Q: What does RPBE//rev-vdW-DF2 give for Mo(111) with adsorbed SiCl<sub>3</sub> (remark: the same calculation in rev-vdW-DF2 missed its lab check; some starts fell apart, so it may be short-lived)?
A: The formation energy (against HCl(g), SiH4(g) and H2(g)) is -3.78 eV.

Q: What does DD-PBE0 give for O_i in amorphous Ga<sub>2</sub>O<sub>3</sub> (at a site where it rests at charge 0 as a peroxide ion, with O bonded to Ga at 2.14 Å, Ga at 2.16 Å, and O bonded to Ga at 1.84 Å, Fermi level at the conduction band minimum, against ½O2) (remark: a learned potential made the glass; not checked against measurements, and a related check on crystals missed; one site in one model)?
A: The formation energy (charge 0) is 0.53 eV and the formation energy (charge -2) is -4.00 eV.

Q: What does RPBE//rev-vdW-DF2 give for CH3C(O)NC adsorbed on Cu(111) (remark: the same calculation in rev-vdW-DF2 missed its lab check)?
A: The formation energy (against CH4(g), NH3(g), H2O(g) and H2(g)) is 6.09 eV.

Task: estimate the RPBE//rev-vdW-DF2 result for cyclo[CCCHCHCH] adsorbed on Mo/Si-terminated tetragonal MoSi2(110) (remark: the same calculation in rev-vdW-DF2 missed its lab check).
Answer: formation energy (against CH4(g) and H2(g)) 6.39 eV

Task: estimate the HSE06 (relaxed in HSE06) result for Cl_i defect in amorphous Ga-Zn oxide, cation ratio Ga:Zn = 1:1 (at a site where it rests at charge -1 as a chloride ion, with Cl bonded to Zn at 2.19 Å, Zn at 2.84 Å, Fermi level at the conduction band minimum, against ½Cl2) (remark: a learned potential made the glass; not checked against measurements; one site in one model; includes a lasting rearrangement of the glass).
Answer: formation energy (charge -1) -1.93 eV

Q: What does RPBE//rev-vdW-DF2 give for NH2NH adsorbed on Ru(0001) precovered with 1.9 chd per nm² (1.59 nm² cell, chd: 1,3-cyclohexadiene) (remark: the same calculation in rev-vdW-DF2 missed its lab check on clean surfaces)?
A: The formation energy (against NH3(g) and H2(g)) is 1.53 eV.

Q: What does hybrid DFT (HSE06) give for low-density amorphous InGaZnO<sub>4</sub> (5.53 g/cm³) with one O atom replaced by F (mean over sites, Fermi level at the conduction band minimum, against ½F2 and ½O2) (remark: a learned potential made the glass; not checked against measurements; some of its traps are shallow in r2SCAN, and may ionise in a larger cell)?
A: The formation energy (charge -1) is 0.14 eV.

Q: What does hybrid DFT (HSE06) give for H interstitial near the interface of SiO<sub>2</sub> and Si<sub>0.75</sub>Ge<sub>0.25</sub>(001) strained to Si (5.4 Å into the amorphous SiO2 from interface 1, bonded to 1 O at charge +1, bonded to 1 Si at charge -1, Fermi level at the VBM of Si0.75Ge0.25, against H2 molecules) (remark: one site in one model; not checked against measurements)?
A: The formation energy (charge +1) is 1.46 eV and the formation energy (charge 0) is 2.29 eV.

Task: estimate the rev-vdW-DF2 result for atomic H adsorbed on Ni-terminated δ-Ni2Si(100) (axes b < a < c) precovered with 1.9 (EtCp) per nm² (1.57 nm² cell) (remark: this method missed its lab check on clean surfaces).
Answer: formation energy (against H2(g)) -0.14 eV

Q: What does rev-vdW-DF2 give for Rh(C<sub>2</sub>H<sub>4</sub>)(acac) on Rh(111) (acac: acetylacetonate) (remark: this method missed its lab check)?
A: The formation energy (against Rh(s), CH4(g), H2O(g) and H2(g)) is 6.40 eV.

Task: estimate the optB88-vdW//rev-vdW-DF2 result for adsorbed SiH<sub>3</sub> on Si-terminated Mo<sub>5</sub>Si<sub>3</sub>(110) (remark: the same calculation in rev-vdW-DF2 missed its lab check).
Answer: formation energy (against SiH4(g) and H2(g)) -1.25 eV

Task: estimate the optB88-vdW//rev-vdW-DF2 result for NH2 adsorbed on Si-terminated TaSi2(10-12) (remark: the same calculation in rev-vdW-DF2 missed its lab check).
Answer: formation energy (against NH3(g) and H2(g)) -1.24 eV

Q: What does HISS give for interstitial F in amorphous In-Ga-Zn oxide (In:Ga:Zn = 4:2:3) (at a site where it rests at charge -1 as a fluoride ion, with F bonded to In at 2.09 Å, In at 2.09 Å, Fermi level at the conduction band minimum, against ½F2) (remark: a learned potential made the glass; not checked against measurements; one site in one model; includes a lasting rearrangement of the glass)?
A: The formation energy (charge -1) is -4.71 eV.

Task: estimate the HISS result for O-vacancy defect near the interface of an amorphous HfO<sub>2</sub> film on amorphous InGa<sub>3</sub>Zn<sub>2</sub>O<sub>8</sub> (3.0 Å into the amorphous HfO2 from interface 2, at a site bonded to 3 Hf, Fermi level at the VBM of amorphous InGa3Zn2O8, against O2 molecules) (remark: one site in one model; not converged with the cell's size; a lower structure may be missing; not checked against measurements).
Answer: formation energy (charge +2) -2.57 eV

Q: What does optB88-vdW//rev-vdW-DF2 give for Ti(CH<sub>2</sub>) on Si-terminated C54-TiSi<sub>2</sub>(111) (remark: the same calculation in rev-vdW-DF2 missed its lab check)?
A: The formation energy (against Ti(s), CH4(g) and H2(g)) is 0.42 eV.

Task: estimate the DFT (r2SCAN) result for the O-site N dopant in amorphous InGaZnO (In/Ga/Zn = 1/2/1) (at an O site originally bonded to Zn at 1.93 Å, Zn at 1.94 Å, Zn at 2.01 Å, Ga at 2.02 Å, Fermi level at the conduction band minimum, against ½N2 and ½O2) (remark: a learned potential made the glass; not checked against measurements, and a related check on crystals missed; one site in one model).
Answer: formation energy (charge +1) 5.70 eV and formation energy (charge -1) 4.42 eV

Q: What does DFT (r2SCAN) give for the molecular O<sub>2</sub> interstitial defect in amorphous GaZnO (Ga/Zn = 1/5) (at a site beside a void where it rests at charge 0 as a triplet O2 molecule, with O bonded to Zn at 2.29 Å, and O bonded to Zn at 2.44 Å, Fermi level at the conduction band minimum, against O2 gas) (remark: a learned potential made the glass; not checked against measurements, and a related check on crystals missed; without dispersion; one site in one model)?
A: The formation energy (charge 0) is 0.80 eV and the formation energy (charge -1) is 0.21 eV.

Q: What does rev-vdW-DF2 give for MoCp adsorbed on Si-terminated Mo3Si(110) (remark: this method missed its lab check)?
A: The formation energy (against Mo(s), CH4(g) and H2(g)) is 4.22 eV.

Q: What does RPBE give for the Al adatom on fcc Al(210) (ideal cut) (remark: not checked against measurements; this ideal face wouldn't be stable in equilibrium)?
A: The formation energy (against the bulk) is -0.02 eV.

Q: What does rev-vdW-DF2 give for the BN(C(CH<sub>3</sub>)(NCH<sub>3</sub>))(CH<sub>3</sub>) adsorbate on the Co(0001) slab (remark: this method missed its lab check)?
A: The formation energy (against BH3(g), NH3(g), CH4(g) and H2(g)) is 1.54 eV.

Task: estimate the DD-PBE0 result for substitutional N on the O site in amorphous In-Zn-O (In:Zn = 1:1) (at an O site originally bonded to In at 2.08 Å, In at 2.12 Å, In at 2.15 Å, Fermi level at the conduction band minimum, against ½N2 and ½O2) (remark: a learned potential made the glass; not checked against measurements, and a related check on crystals missed; a single hole may be bound too weakly; one site in one model; may include the glass's own relaxation).
Answer: formation energy (charge 0) 4.47 eV

Q: What does HISS give for F on O's site in amorphous Ga-Zn oxide (Ga:Zn = 2:1) (at an O site originally bonded to Ga at 1.82 Å, Ga at 1.84 Å, Zn at 1.95 Å, Fermi level at the conduction band minimum, against ½F2 and ½O2) (remark: a learned potential made the glass; not checked against measurements; one site in one model; includes a lasting rearrangement of the glass)?
A: The formation energy (charge +1) is 0.06 eV and the formation energy (charge -1) is 0.39 eV.

Task: estimate the rev-vdW-DF2 result for CH<sub>3</sub>CHCH on Co/Si-terminated CoSi(100) (remark: this method missed its lab check).
Answer: formation energy (against CH4(g) and H2(g)) 1.83 eV

Task: estimate the hybrid DFT (HSE06) result for O_i point defect near the interface of a-SiO<sub>2</sub> on a-InGaZnO<sub>4</sub> (1.7 Å into the amorphous InGaZnO4 from interface 2, bonded to 1 O at charge +2, bonded to 1 Ga + 1 In + 1 Zn at charge -2, Fermi level at the VBM of amorphous InGaZnO4, against O2 molecules) (remark: one site in one model; not checked against measurements).
Answer: formation energy (charge +1) -0.05 eV and formation energy (charge 0) 0.98 eV